First-principles data

With PBEsol, we obtain for W2Mo2Ge3Si5 [Pm] (+2% uniaxial strain along [010]) (remark: doubtful: the average over energy may be far from the value at the Fermi level itself, and can even change the other way) a DOS near E_F (about ±0.4 eV) of 0.166 states/eV per atom.
With PBE, we obtain for TaNb3N4 [Pmm2] a DOS near E_F (about ±0.4 eV) of 0.509 states/eV per atom.
Calculations on Co12 Nb1 Ta2 W1 [I4/mmm] (under biaxial strain of -0.8% in the (001) plane) with PBE yield a DOS near E_F (about ±0.4 eV) of 0.965 states/eV per atom.
Calculations on As2 Ni4 Zr1 [P4_2/mnm] ((001) in-plane biaxial strain of +2%, no out-of-plane cell relaxation) with LDA yield a DOS near E_F (about ±0.4 eV) of 0.775 states/eV per atom.
Calculations on Bi2 Mg1 O5 [Cmcm] with PBE yield a DOS near E_F (about ±0.4 eV) of 0.307 states/eV per atom.
With r2SCAN, we obtain for N3 Ta1 Ti1 W1 [Pm] (at p = 4.5 GPa) a DOS near E_F (about ±0.4 eV) of 0.177 states/eV per atom.
With PBEsol, we obtain for Co1 Sc1 Te1 [P4_2/mmc] a DOS near E_F (about ±0.4 eV) of 0.663 states/eV per atom and an energy per atom referenced to the F-43m atomic arrangement of 424.3 meV atom⁻¹.
Calculations on Ba3 Nb1 O7 Rh1 [I4mm] with WC (remark: doubtful) yield a DOS near E_F (about ±0.4 eV) of 0.225 states/eV per atom.
With LDA, we obtain for Co2SnSi [Imm2] (-1% biaxial strain in the (100) plane) a DOS near E_F (about ±0.4 eV) of 0.649 states/eV per atom.
Calculations on Ge2 Mo1 Nb1 Si6 W2 [Pm] with PBEsol yield a DOS near E_F (about ±0.4 eV) of 0.235 states/eV per atom.
Calculations on Ag1 Li1 Ni3 O8 Sb1 [R3m] with r2SCAN yield a DOS near E_F (about ±0.4 eV) of 0.332 states/eV per atom, a spin polarisation near the Fermi level of 96.55 % and a maximum site-projected spin moment of 1.024 μ_B.
With r2SCAN+rVV10, we obtain for Al1 As2 B3 N6 [P3m1] a DOS near E_F (about ±0.4 eV) of 0.172 states/eV per atom.
With PW91, we obtain for Cu2 S1 Se1 [P3m1] a DOS near E_F (about ±0.4 eV) of 0.350 states/eV per atom.
With LDA (VWN), we obtain for C3 Hf1 Nb2 [C2/m] a DOS near E_F (about ±0.4 eV) of 0.321 states/eV per atom.
With LDA+SOC, we obtain for Nb2W2Se5Te3 [P3m1] a DOS near E_F (about ±0.4 eV) of 0.438 states/eV per atom.
With PBE, we obtain for As1 Fe1 Mn1 [P4/nmm] a DOS near E_F (about ±0.4 eV) of 0.758 states/eV per atom and a maximum site-projected spin moment of 3.040 μ_B. In experiments on As1 Fe1 Mn1 (P4/nmm), the ordered moment is 3.6 μB (for Mn, neutron diffraction).
Calculations on As1 Br1 V1 [Cmmm] (at p = 4 GPa) with r2SCAN yield a DOS near E_F (about ±0.4 eV) of 0.487 states/eV per atom, a spin polarisation near the Fermi level of 10.34 % and a maximum site-projected spin moment of 1.858 μ_B.
Calculations on Fe2 O5 Sb1 [I4_1/amd] with PBE (remark: doubtful) yield a DOS near E_F (about ±0.4 eV) of 0.422 states/eV per atom.
Calculations on Pt3 Se5 Te3 Zr1 [P3m1] (under biaxial strain of +2% in the (0001) plane) with PBEsol yield a DOS near E_F (about ±0.4 eV) of 0.342 states/eV per atom.
With PBEsol, we obtain for cubic spinel CuCr2O4 (remark: doubtful) a DOS near E_F (about ±0.4 eV) of 0.514 states/eV per atom and a spin polarisation near the Fermi level of 98.23 %.
With PBE, we obtain for Fe4 Mg1 Ni1 O8 [R3m] (at p = 3 GPa) a DOS near E_F (about ±0.4 eV) of 0.470 states/eV per atom, a spin polarisation near the Fermi level of -10.70 % and a maximum site-projected spin moment of 3.824 μ_B.
With WC, we obtain for orthorhombic OsB2 [Pmmn] a DOS near E_F (about ±0.4 eV) of 0.221 states/eV per atom.
With PBE+D3(BJ), we obtain for I1 Sb1 Ta1 [P-6m2] a DOS near E_F (about ±0.4 eV) of 0.722 states/eV per atom.
With r2SCAN, we obtain for La1 Mo1 Sb3 [Pbcm] (constrained to the LaCrSb3 lattice) a DOS near E_F (about ±0.4 eV) of 0.561 states/eV per atom.